{"formula": "tricarbonyl(1,3-cyclohexadiene)ruthenium adsorbed on bare RuO2(110)", "case": "intact molecule, surface coverage 0.85 nm^-2", "xc": "rev-vdW-DF2", "remark": "partly dissociated, with a bond stretched by over 18%", "shortest bond from adsorbate C to surface O [Å]": 1.34}